Calculated properties

| Compound | Case | Theory | Remark | d33 piezoelectric coefficient [pm/V] | d31 piezoelectric coefficient [pm/V] | d15 piezoelectric coefficient [pm/V] | Film piezoelectric modulus d33,f under substrate clamping, along c [pm/V] |
|---|---|---|---|---|---|---|---|
| wurtzite ZnO with 4.17% Cd on the cation sublattice | fully relaxed, single Zn46Cd2O48 SQS, single domain | r2SCAN meta-GGA | the same calculation in r2SCAN+rVV10 missed its lab check | 12.3 | -6.1 | -13.7 | 5.95 |